crystal	symmetry	system	theory	remark	change in unrelaxed cleavage energy per H atom with respect to the pristine crystal [eV]	rigid-block cohesive strength estimated at the separation of maximum traction in r2SCAN [GPa]	relative change in maximum cleavage stress with respect to the pristine crystal, estimated at the separation where the r²SCAN traction peaks [%]
Ru	P6_3/mmc	(0001) cleavage with H occupying interstitial sites on the fracture plane, H areal density 31.58 nm⁻², i.e. 2 per 2D primitive cell, uncharged cell, interlayer spacing 2.13 Å at the cut	RPBE on rescaled r²SCAN geometries	not checked against measurements	-0.38	27.6	-19.0